compound & space group & case & method & remark & result & measured \\
\hline
Tl2SrTiS4 (thallium strontium titanium sulfide) & P21212 & - & r2SCAN+rVV10 & - & G 9 GPa; Young's modulus 26 GPa & - \\
TiSnF6 & P1 & (001) surface & r2SCAN & - & surface formation energy 0.1 J m⁻² & - \\
KAsTeS & Cc & - & DD-r2SCANH with spin-orbit coupling & - & calculated bandgap 1.3 eV & - \\
Li$_2$MnF$_6$ & R3 & - & r2SCAN+U & the magnetic order is undecided & total magnetic moment per atom 0.3 Bohr magnetons per atom & - \\
Mg2PbN (magnesium lead nitride) & P63/mmc & - & r2SCAN & - & total magnetic moment per atom 0.0 Bohr magnetons per atom & - \\
Y$_4$Ni$_3$ZrO$_{14}$ & R$\bar{3}$m & - & r2SCAN+U & - & calculated smallest direct gap 0.79 eV & - \\
ScGa2O4 & C2/m & temperature: 300 & r2SCAN & - & lattice thermal conductivity along [001] at room temperature obtained by solving the BTE with r2SCAN force constants 13.77 W m⁻¹ K⁻¹ & - \\
Ti3GeO8 & C222 & - & HSE06 & - & heat of formation -2.8 eV per atom & - \\
ZnGa$_2$GeN$_4$ & I$\bar{4}$ & temperature: 300 & Boltzmann equation in PET-MAD, on a structure that the potential relaxed and DFT didn't & - & off-diagonal share of the lattice thermal conductivity at room temperature in an MLIP-based BTE calculation 0.20 %; relative weight of the four-phonon channel in the scattering of phonons that carry heat, from MLIP-based Boltzmann transport at room temperature 3.6 %; MFP below which phonons contribute 50% of κ$_{lat}$ at room temperature (ML potential, BTE) 297.6 nm; a-axis lattice thermal conductivity at room temperature (BTE, machine-learned potential) 86.51 W m⁻¹ K⁻¹; phononic thermal conductivity κ$_{ph}$ parallel to the crystallographic b axis at room temperature from the BTE with a machine learning potential (MLP) 86.51 W m⁻¹ K⁻¹; lattice thermal conductivity κ$_L$ in the c direction at room temperature from the phonon BTE with a machine learning interatomic potential 83.29 W m⁻¹ K⁻¹ & - \\
(112) KMoOCl$_5$ surface & C2/m & - & r2SCAN+rVV10 & - & surface formation energy 0.1 J m⁻² & - \\
FePtSb$_5$As & C2/m & - & r2SCAN & - & K$_0$ 98 GPa & - \\
CsAu$_4$ & P$\bar{6}$m2 & - & r2SCAN, from the optical spectrum & - & free-carrier plasma energy 5.83 eV & - \\
Ba$_2$MgB$_6$O$_{12}$ & R$\bar{3}$ & - & HSE06 & - & high-frequency dielectric constant 2.72; min ω$_{opt}$(Γ) 93 1/cm; highest Γ-point phonon frequency including LO–TO splitting 1565 1/cm & - \\
TiVO$_3$ & R3c & - & r2SCAN+U with independent particles and r2SCAN+U's gap & - & polarization anisotropy of the absorption onset 0.00 eV; high-frequency dielectric constant ε$_∞$ in the independent-particle approximation 10.75; optical absorption coefficient α at 589 nm 47.85 per μm; maximum theoretical power conversion efficiency (PCE) of a solar absorber layer 30 nm thick 14.0 % & - \\
YMg$_2$Si$_2$ & P4/mmm & spin-orbit: if heavy & isotropic Eliashberg theory in r2SCAN & - & T$_c$ (isotropic Migdal–Eliashberg) 0.0 K & - \\
CsFe2As2 & I4/mmm & - & r2SCAN & - & max. atomic moment 2.97 μ_B; μ$_{0M}$ 0.00 T; E(lowest non-FM order) − E(FM) -418 meV per magnetic atom & - \\
CaZnAsP & C2/m & - & r2SCAN & - & heat of formation -0.8 eV per atom & - \\
BN & F-43m & temperature: 300 & Boltzmann equation in the hybrid HSE06 & - & Tr(κ$_{ph}$)/3 at room temperature at the HSE06 level 971.0 W m⁻¹ K⁻¹; lattice contribution to the thermal conductivity at room temperature, minimized over direction (Boltzmann equation, HSE06 hybrid functional) 971.39 W m⁻¹ K⁻¹; κ$_L$,max/κ$_L$,min at room temperature (HSE06, BTE) 1.00; avg. phonon linewidth/frequency (300 K, BTE, HSE06) 0.04 %; ratio of coherences' conductivity κ$_C$ to total lattice thermal conductivity at room temperature (Boltzmann equation, HSE06) 0.17 % & thermal conductivity = 7.6 W/(cm K) (zincblende, 298 K) \\
Ge3SiO8 & Immm & - & r2SCAN & - & ρ$_{calc}$ 5.78 g/cm^3; energy above the lowest-energy combination of other phases 55 meV/atom; cohesive energy of the solid 5.28 eV per atom & - \\
NbWS$_4$ & P$\bar{6}$m2 & - & r2SCAN, from the optical spectrum & - & free-carrier plasma energy 2.25 eV & - \\
RhSbTe & P2$_1$3 & temperature: 300 & r2SCAN & - & κ$_L$ along the highest-κ direction at room temperature (r2SCAN, BTE) 16.40 W m⁻¹ K⁻¹; isotopically pure average lattice thermal conductivity at room temperature (r2SCAN, BTE) 17.28 W m⁻¹ K⁻¹; 4ph scattering rate Γ$_{4ph}$ normalised by the total rate for heat-carrying modes at room temperature (BTE with r2SCAN force constants) 5.7 %; phonon mean free path at 50% cumulative lattice thermal conductivity at room temperature (BTE, r2SCAN) 74.2 nm; phononic thermal conductivity κ$_{ph}$ parallel to the crystallographic a axis at room temperature from the BTE at the r2SCAN level 16.40 W m⁻¹ K⁻¹; lattice thermal conductivity along the b axis at room temperature (BTE, r2SCAN) 16.40 W m⁻¹ K⁻¹ & - \\
TlBa$_2$LaTi$_4$O$_{12}$ & Amm2 & - & r2SCAN & - & ρ$_{calc}$ 6.46 g/cm^3; cohesive energy of the solid 6.37 eV per atom & - \\
Ga$_{26}$O$_3$N$_{21}$ & Pm & wavelength: 555, thickness: 200 & r2SCAN, for the best-conducting or the mean polarisation & - & lowest plasmon resonance energy (max-conductivity or avg. polarization) 1.38 eV & - \\
Nb$_8$Re$_2$O$_7$ & P4/mmm & - & r2SCAN & - & G 137 GPa; Young's modulus 351 GPa & - \\